formula & system & functional & remark & ΔE_ads for the molecularly adsorbed state (negative = stable) [eV] \\
\hline
clean (110) surface of tungsten & butanethiol adsorbed, 1.13 nm² supercell & rev-vdW-DF2//r²SCAN+rVV10 & this method missed its lab check on desorption & -1.87 \\
amorphous HfO2 with 6.7×10¹⁴ OH/cm² & (cyclopentadienyl)tris(dimethylamido)hafnium adsorbed on a full inhibitor layer of acetic acid (bound by AcOH + OH* → C2H3O2* + H2O; 6.7 per nm²), less one molecule per cell,, 1.19 nm² supercell & rev-vdW-DF2//r²SCAN+rVV10 & not checked against measurements; a better pose may have been missed; one patch of a glass that a learned potential made & -0.70 \\
amorphous SiO2 with 4.1×10¹⁴ OH/cm² & MoO2Cl2 adsorbed on a full inhibitor layer of pivalic acid (bound by tBuCOOH + OH* → C5H9O2* + H2O; 2.8 per nm²), less one molecule per cell,, 1.45 nm² supercell & r²SCAN+rVV10 & not checked against measurements; one patch of a glass that a learned potential made; the slab has a lower form & -0.66 \\
clean (111) surface of platinum & (dimethylamino)trimethylsilane adsorbed, 1.07 nm² supercell & rev-vdW-DF2//r²SCAN+rVV10 & this method missed its lab check on desorption; its electronic state is in doubt & -1.20 \\